Simulation summary

According to r²SCAN+D4, TiMoTe4 (space group C2/m) has a density of 6.66 g/cm³, an energy above competing phases of 52 meV/atom and a states at Fermi level of 0.30 per eV per atom.
At the G0W0 from r²SCAN level, Ca(SCN)2 (space group C2/c) shows a calculated band gap by G0W0 of 6.03 eV.
At the r2SCAN meta-GGA level, MgZr2N3 (space group Immm) shows a density of 5.94 g/cm³, an energy above competing phases of 14 meV/atom, a cohesive energy of 6.30 eV/atom and a states at Fermi level of 0.20 per eV per atom.
According to r2SCAN meta-GGA, PtZnAl4As4 (space group I-4, tetragonal) has a density of 4.92 g/cm³, an energy above competing phases of 194 meV/atom and a cohesive energy of 3.75 eV/atom.
At the r²SCAN+rVV10 level, K6Tl3Hg10VS20 (space group C2, monoclinic) shows a net magnetic moment of 0.00 μB/atom.
According to HSE06 hybrid DFT, YCu2O4 (space group C2/c, monoclinic) has a largest atomic moment of 0.71 μB, a magnetisation of 0.00 T and a lead of parallel spins over the best other order of -2 meV per magnetic atom.
According to QSGW with the vertex, GeSi2C3 (space group Cmc21, orthorhombic) has a band gap by QSGW with the vertex of 3.80 eV and a least direct gap by QSGW with the vertex of 3.80 eV.
According to DFT (PBEsol), Dy5Sc3Ir2In2 (space group F-43m, cubic) has a shear modulus of 33 GPa and a Young's modulus of 86 GPa.
At the DFT (PBEsol) level, CsSc3Zr2N6 (space group P-3m1) shows a calculated band gap of 0.55 eV.
At the r2SCAN meta-GGA level, Hf2RuBi2 (space group I4/mmm, tetragonal) shows a density of 11.86 g/cm³, an energy above competing phases of 88 meV/atom, a cohesive energy of 5.08 eV/atom and a states at Fermi level of 0.61 per eV per atom.
According to HSE06 with spin-orbit coupling, AgAu2TaTe4 (space group Pma2, orthorhombic) has a calculated band gap of 1.58 eV.
At the r2SCAN meta-GGA level, the Sm4RhSn4(20-3) surface (space group C2/m, monoclinic) shows a surface energy of 0.89 J/m2.
According to r²SCAN+U, Ca5V3O13 (space group P-3, trigonal) has a calculated least direct gap of 2.71 eV.
According to r2SCAN meta-GGA, the Be12Hf13Te12(001) surface (space group Pmmn, orthorhombic) has an adsorption energy of whole CH4 in r2SCAN of -0.28 eV.
According to r2SCAN meta-GGA, the Ca2AlNbO6(0001) surface (space group R3, rhombohedral) has a surface energy of 1.02 J/m2.
At the a hydrogen-like model (on r²SCAN's band mass) level, oxygen-site fluorine (FO) in ordered Mg0.5Zn0.5O (space group R-3m, rhombohedral) (remark: a hydrogen-like estimate) shows a dopant donor level below the conduction-band bottom, by HSE06 of 0.02 eV and a defect's deepest level by HSE06, from the nearer band edge of 0.02 eV.